First-principles data

DFT-r2SCAN predicts that TmRuB2 (Pnma) has an unscreened Drude plasma frequency ħω_p of 2.26 eV, a minimum unscreened plasma energy over polarizations of 2.17 eV, a solar-weighted absorptance of an optically thick sample of 50 %, a luminous transmittance of a 10 nm thick film of 23 % and an average interband dielectric loss factor ε″ over the 800–2500 nm band of 23.
DFT-r2SCAN gives BaPtIrO6 (P312) an elastic constant C11 of 182 GPa, an elastic constant C12 of 106 GPa, an elastic constant C13 of 65.5 GPa, an elastic constant C33 of 111 GPa, an elastic constant C44 of 34.4 GPa and an elastic constant C15 of -12.4 GPa.
DFT-r2SCAN predicts that Ni15Al4Sn (P4/mmm) has an elastic constant C11 of 275 GPa, an elastic constant C12 of 160 GPa, an elastic constant C13 of 163 GPa, an elastic constant C33 of 265 GPa, an elastic constant C44 of 140 GPa and an elastic constant C66 of 141 GPa.
DFT-r2SCAN gives Sr4Cu3Mn2O4S4 (Ibam) a G of 55.6 GPa, a modulus of elasticity of 139 GPa, a Poisson's ratio σ of 0.25, a mass density of 5.11 g/cc, a hydrostatic bulk modulus of 88.4 GPa and a universal elastic anisotropy index of 0.40.
DFT-r2SCAN gives Ti3RuSe6 (R-3) a m(Ru) of 0.10 μ_B.
DFT-r2SCAN gives Ba4Sr15La (P4/mmm) a 5p-projected electron count per Ba site in the occupied bands of 6.0, an occupied Ba 5p band center relative to the Fermi level of -14.66 eV, a 5d-projected electron count per La site in the occupied bands of 2.8, an occupied La 5d band center relative to the Fermi level of -0.61 eV and a 4f-projected electron count per La site in the occupied bands of 0.030.
r²SCAN+rVV10 predicts that K3AgMgCl6 (R-3m) has a valence-band separation Ev1 − Ev2 of 0.00 eV.
r²SCAN+rVV10 gives TlHgAsS3 (Cmce) an average atomic basin volume of thallium from Bader analysis of 28.6 Å3, an average atomic basin volume of mercury from Bader analysis of 22.8 Å3, an average atomic basin volume of arsenic from Bader analysis of 20.5 Å3 and an average atomic basin volume of sulfur from Bader analysis of 26.2 Å3.